Crystal	Symmetry	Theory	Result
HgPu(SO4)2	C2/m	r2SCAN+rVV10	main component V$_{zz}$ of the EFG tensor at Hg 5.10 ×10²¹ V/m²; asymmetry parameter of the electric field gradient at Hg 0.43; Hg NQCC (absolute value) 47.7 MHz; maximum mercury nuclear quadrupole resonance (NQR) frequency 24.6 MHz
RhPt	P4/mmm	DFT-r2SCAN	main component V$_{zz}$ of the EFG tensor at Rh -0.23 ×10²¹ V/m²; main component V$_{zz}$ of the EFG tensor at Pt 0.90 ×10²¹ V/m²; asymmetry parameter of the electric field gradient at Pt 0.00
Sr6Pd2N	P21/c	DFT-r2SCAN	main component V$_{zz}$ of the EFG tensor at N 0.97 ×10²¹ V/m²; asymmetry parameter of the electric field gradient at N 0.43; N NQCC (absolute value) 0.480 MHz; maximum nitrogen nuclear quadrupole resonance (NQR) frequency 0.411 MHz
InPtLa$_{3}$	P2$_{1}$/m, No. 11	DFT-r2SCAN	main component V$_{zz}$ of the EFG tensor at Pt 7.21 ×10²¹ V/m²; asymmetry parameter of the electric field gradient at Pt 0.16
HfZrAuC	R3m	DFT-r2SCAN	main component V$_{zz}$ of the EFG tensor at Zr -0.24 ×10²¹ V/m²
YPdAuSi2	I-4m2	DFT-r2SCAN	main component V$_{zz}$ of the EFG tensor at Au -3.47 ×10²¹ V/m²; asymmetry parameter of the electric field gradient at Au 0.00; Au NQCC (absolute value) 45.9 MHz; maximum gold nuclear quadrupole resonance (NQR) frequency 23.0 MHz; asymmetry parameter of the electric field gradient at Si 0.80
Au$_{2}$Ni$_{3}$Nb	Cmmm, No. 65	DFT-r2SCAN	main component V$_{zz}$ of the EFG tensor at Au -3.22 ×10²¹ V/m²; asymmetry parameter of the electric field gradient at Au 0.10
AuBa$_{6}$Se$_{2}$I$_{3}$	C2/m, No. 12	r2SCAN+rVV10	main component V$_{zz}$ of the EFG tensor at Au -0.74 ×10²¹ V/m²; asymmetry parameter of the electric field gradient at Au 0.36; Au NQCC (absolute value) 9.77 MHz; maximum gold nuclear quadrupole resonance (NQR) frequency 4.99 MHz